Calculated properties

Formula	Space group	Case	Functional	Remark	Result
4H-SiC	-	Cl–Si complex (ClC–SiC), 4H polytype, charge +2, Cs symmetry, local vibrational mode: the highest of 2, in a phonon gap	r2SCAN	-	proportion of the vibrational mode's kinetic energy localised on the silicon of the defect 0.46; fraction of the mode's kinetic energy on one Si atom 2.12 Å from the defect Si atom 0.14; fractional contribution to the mode's kinetic energy from one Si neighbor 2.14 Å from the defect Si (top contributor of 2 such neighbors) 0.10; mode KE fraction on a Si neighbor at 2.14 Å from the defect Si (lower value of 2 such neighbors) 0.05; fraction of the mode's kinetic energy on one Si atom 2.16 Å from the defect Si atom 0.04; inclination to the c axis of the motion of the silicon atom in the defect 64 deg
AuAl₂	#225	unsupported Ø 1.07 nm nanowire with [110] axial orientation, made, periodic Al₁₄Au₇ cell of 21 atoms, current parallel to the wire at 300 K, weighted by atomic-sphere projections	r2SCAN	partly reconstructed from the ideal cut	relative contribution of under-coordinated atoms to the ballistic conductance 80.0 %
gas-phase reaction of Ir(Me-amd)(CO)₂ with Si₂H₆ by oxidative addition to form Ir(Me-amd)(SiH₃)₂(CO)₂	-	Me-amd: N,N'-dimethylacetamidinate	transition-state theory with Eckart tunneling on ωB97M-V//ωB97X-D3(BJ)	this method missed its lab check on rates; may be far slower at low pressure	log₁₀ reaction probability per collision (100 °C, high-pressure limit) -11.6; log₁₀ reaction probability per collision (200 °C, high-pressure limit) -10.4; log₁₀ reaction probability per collision (300 °C, high-pressure limit) -9.6; log₁₀ reaction probability per collision (400 °C, high-pressure limit) -9.0
amorphous In-Ga mixed oxide with a molar In-to-Ga ratio of 1:5	-	In atom (neighbours O at 2.07, 2.11, 2.16, 2.18, 2.24 and 2.24 Å; nearest metal Ga at 2.88 Å; 3.06 Å from the defect) at interstitial H (charge +1; as a hydroxyl; nearest metals Ga at 2.4 Å, Ga at 2.6 Å, Ga at 2.9 Å, Ga at 2.9 Å and In at 3.1 Å)	r2SCAN	such values missed their lab check, which had only other elements; a learned potential made the glass; includes a lasting rearrangement of the glass	nuclear quadrupole interaction constant C_Q(¹¹⁵In) -215 MHz; quadrupole asymmetry parameter η 0.42
Ta	#229	1/2⟨111⟩ edge dislocation with an H interstitial, Burgers vector b = 1/2⟨111⟩, ξ = ⟨112⟩, glide on (110), linear defect density of 1 per 8.0 Å	RPBE on PBEsol geometries	the same calculation in r2SCAN missed its lab check	binding energy to the dislocation (positive = attractive) 0.17 eV
Ta-substituted SrZrO₃ perovskite (2 Ta replacing Zr, 1 Sr vacancy, 8-f.u. cell)	-	most stable arrangement identified, P1 cell fully relaxed at 0 GPa	r2SCAN+rVV10	not checked against measurements	maximum O displacement from the ideal position 0.49 Å
bare In₀.₅Ga₀.₅As(110) slab	-	recoil ejection of In from the surface, 6.059 eV primary knock-on atom In, 0.71 Å deeper than the outermost atom, 3 In–As bonds to the slab, directed along the normal toward vacuum, 1.46 nm² cell, 0 K, one simulation	r2SCAN molecular dynamics	-	potential energy change at 16.68 fs 0.53 eV; potential energy change at 35.16 fs 1.45 eV; potential energy change at 52.34 fs 2.12 eV; potential energy change at 74.9 fs 2.48 eV; potential energy change at 98.77 fs 2.87 eV; potential energy change at 119.97 fs 3.28 eV
polar orthorhombic HfO₂ (space group 29) with cation-site La at 6.25% and compensating O vacancies on 1.56% of the O sublattice	-	uniform cation-plane-crossing switching path through Pbcm (oxygen crosses), (001) film, ε_biax = +1%, one quasirandom Hf₃₀La₂O₆₃ cell	LDA	the same calculation in r2SCAN+rVV10 missed its lab check; real films switch at far lower fields	theoretical intrinsic coercivity from the steepest slope of the polarization-reversal path, forward 17.7 MV/cm; intrinsic coercive field from the maximum slope of the switching path, backward 17.5 MV/cm
reaction Al(iPr-amd)* → Al* + iPr-amd* on Al-terminated NiAl(100)	-	iPr-amd: N,N'-diisopropylacetamidinate	harmonic transition-state theory on RPBE//rev-vdW-DF2	-	log₁₀ of the forward rate constant kf (s⁻¹) at 200 °C 10.5; log₁₀ of the forward rate constant kf (s⁻¹) at 300 °C 11.0; log₁₀ of the forward rate constant kf (s⁻¹) at 400 °C 11.4; log10 of the reverse rate coefficient in s⁻¹ per surface site at 300 °C, for unit coverages of the reacting species -0.4
amorphous In-Ga mixed oxide with a molar In-to-Ga ratio of 1:2	-	O atom (bonded to 1 In and 2 Ga at 1.84 to 2.21 Å), undefected host, quenched structure no. 5	HSE06 on r2SCAN geometries	such values missed their lab check; a learned potential made the glass	¹⁷O NMR quadrupolar coupling parameter C_Q 6.35 MHz
MgO	Fm-3m	Sc on Mg's site next to Sc on Mg's site, charge +1, spin 1/2, about D2h symmetry, nucleus: O with 4 Mg at 2.06 to 2.16 Å and 2 Sc at 2.15 to 2.16 Å, 2.15 Å from the atom with the most spin, mean of 2 alike	PBEsol on HSE06 geometries	the sign means little, as η is near 1	eQV_zz/h at the ¹⁷O nucleus -1.00 MHz
O vacancy decorated with 2 F atoms in the interfacial region of Si₄O₅N₂ on Si(001)	-	d_int = 0.6 Å (in a-Si₄O₅N₂, from interface #1)	HSE06	one site in one model; its depth differs with its charge; not checked against measurements	passivation reaction energy ΔEr (products minus reactants, F₂ molecules as the atom reservoir, EF at mid-gap of Si) -9.69 eV; passivation reaction energy (negative if exothermic) from 2 HF, releasing H2 (Fermi level at mid-gap of Si) -3.88 eV
aqueous Hf(OH)₃-OHf(OH)₃ + H₂SO₄ reaction (Hf–O cleavage, HfO₂ cluster model)	-	3 additional explicit water molecules, 1 M pre-associated etchant, alternative to the lowest pathway found, incoming group binds to the metal first	ωB97M-V/C-PCM//B3LYP-D4	this method missed its lab check; the metal has fewer neighbors than in many solids, so may react far more easily than its film; the metal may hold too few waters; ωB97M-V's barriers on metals are below measured ones; forms with a further bridge, which can be much lower, were left out	activation free energy at 25 °C (largest rise from the reactants or any earlier minimum) 71.2 kJ/mol
Al(C₂H₅)₂Cl on Al-terminated D0₂₃-ZrAl₃(110)	-	-	rev-vdW-DF2	some starts fell apart, so it may be short-lived	intramolecular Al–Cl bond length of the adsorbed species 2.44 Å
wurtzite-type Al₀.₆₇Sc₀.₃₃N with yttrium substituted on 16.7% of the cation sites	-	(0001) film with εxx = εyy = +2% in the film plane, one Al₂₄Sc₁₆Y₈N₄₈ SQS supercell, all dipoles reversed together via the layered hexagonal structure	r2SCAN	not checked against measurements	polarization switching barrier 106.3 meV per formula unit; energy of the switched state referenced to the as-built state, dopants staying on the same sites 0.1 meV per formula unit
the aqueous oxidation of the Si-Si bond of SiHF2-SiH3 (a cluster model of silicon) by H2O2 with HF	-	3 further explicit waters, etchant at 1 mol/L, its parts already together, multistep oxidation	r2SCAN-D4/SMD//B3LYP-D4	this method missed its lab check; in ωB97M-V/SMD it lies below a neighboring minimum, so is no barrier from that side	Gibbs energy of activation for TS1 measured from the separated reactants (Si-O formation and H transfer, 25 °C) 22.7 kJ/mol
zinc-blende InP	F-43m	P on In's site next to S on P's site, in its lowest form at each charge	HSE06	-	relaxation volume in charge state +1 with the Fermi level at the valence band maximum -6.0 Å3; relaxation volume in charge state +1 with the Fermi level at the conduction band minimum 8.2 Å3; ∂E^f/∂ε_biax, (001) plane, tensile ε > 0, q = +1, EF = VBM 24 meV/%; rate of change of the formation energy with uniaxial-stress tensile strain along [110], q = +1, Fermi energy at the valence band edge, lowest value over orientations -47 meV/%; max. dE_f/dε over orientations (uniaxial stress ∥ [110], tensile ε > 0, q = +1, EF = E_VBM) 71 meV/%
low-density amorphous structure of InGaZnO₄ at 4.75 grams per cubic centimetre	-	O atom (neighbours Ga at 1.86 Å (which has 4 O), Ga at 1.87 Å (4 O), In at 2.17 Å (5 O); 2.55 Å from the defect) at an O vacancy (charge +2; the missing O was bonded to 3 In and 1 Ga; nearest metals In at 2.0 Å, In at 2.2 Å, Ga at 2.4 Å, In at 2.8 Å and Zn at 3.6 Å), 1 eV line broadening, absolute energy scale set by the measured peak of ZnO	r2SCAN with half a core hole	not checked against measurements; a learned potential made the glass; includes a lasting rearrangement of the glass	O K-edge absorption cross section at the 1st of 3 peaks 1.20 Mb; O K-edge XAS peak cross-section (peak 2 of 3) 1.07 Mb; photoabsorption cross-section σ at the 3rd of 3 O K-edge peaks 0.54 Mb
amorphous 3:2:1 indium-gallium-zinc oxide	-	O atom (bonded to 4 In; 3.95 Å from the defect) at an O vacancy holding one H (charge -1; as H on metal; the missing O was bonded to 2 In, 1 Ga and 1 Zn; nearest metals Ga at 2.1 Å, In at 2.1 Å, Zn at 2.5 Å, In at 2.5 Å and In at 3.6 Å)	LAK on r2SCAN geometries	such values missed their lab check; a learned potential made the glass; metals trap two of the electrons, and in HSE06 such forms are almost never as stable as charge +1; includes a lasting rearrangement of the glass	¹⁷O NMR quadrupolar coupling parameter C_Q -2.07 MHz
HfBr* -> Hf* + Br* on Hf/N-terminated HfN (100)	-	-	r2SCAN+rVV10//rev-vdW-DF2	this method puts whole depositions too far uphill	surface reaction energy ΔE, each adsorbate in its own cell 0.51 eV
Ga substituting for Si near the Si₃N₄/Al₀.₂₅Ga₀.₇₅N interfaces on both polar faces	-	0.8 Å into the amorphous Si3N4 from interface 2, the N face, (000-1), of Al0.25Ga0.75N against Si3N4, at a site bonded to 4 N	TASK	one site in one model; shallow levels aren't counted	stable charge state q at EF = EV (Al₀.₂₅Ga₀.₇₅N) 0.00 e; stable defect charge state at EF = EC of Al₀.₂₅Ga₀.₇₅N -1 e
*SiBr₃N(CH₃)₂ → *SiBr₂N(CH₃)₂ + *Br on Mo₅Si₃(110) (Si-terminated)	-	-	rev-vdW-DF2	-	r(Si···Br) of the scissile bond in the transition structure 2.39 Å; ν_imag of the transition state (magnitude, slab frozen) 70 1/cm; net Bader charge of the adsorbate at the transition state -0.15 e; ZPE difference between transition state and initial state -0.02 eV
amorphous In-Ga mixed oxide with a molar In-to-Ga ratio of 1:1	-	O atom (neighbours Ga at 1.79 Å (which has 4 O), Ga at 1.89 Å (3 O), Ga at 2.00 Å (5 O); 2.77 Å from the defect) at an O vacancy with one H 3.0 Å away (charge +1; as H on metal; the missing O was bonded to 2 In and 2 Ga; the metals nearest to the vacant site are In at 2.2 Å, Ga at 2.4 Å, Ga at 2.4 Å, In at 2.8 Å and Ga at 3.4 Å)	LAK on r2SCAN geometries	such values missed their lab check; a learned potential made the glass	¹⁷O NMR quadrupolar coupling parameter C_Q 5.70 MHz; quadrupole asymmetry parameter η 0.63
intermediate species in the vapor-phase ligand exchange of Co(CH₂CHCH₂)(CO)₃ with TiCl₄ producing CoCl(CO)₃ and Ti(CH₂CHCH₂)Cl₃	-	singlet, with both the reactant and the product bonds	ωB97X-V	-	Co-C bond length (bond that breaks during the reaction) 2.04 Å; Mayer bond order for the cobalt–carbon bond that undergoes cleavage in the reaction 0.96; Ti-Cl bond length (bond that breaks during the reaction) 2.34 Å; Mayer bond order for the titanium–chlorine bond that undergoes cleavage in the reaction 0.79; separation of the cobalt and chlorine atoms between which the reaction forms a bond 2.31 Å; Co–Cl Mayer BO (bond made in the reaction) 0.49